Calculated properties

[hybrid DFT (HSE06)] Au2 Nb2 V1 (No. 139), neutral antisite Nb on the Au sublattice (Nb_Au), relative to the pure elements, supercell of 25 atoms (remark: doubtful: it includes the strain energy of another functional's geometry): formation enthalpy = 1.19 eV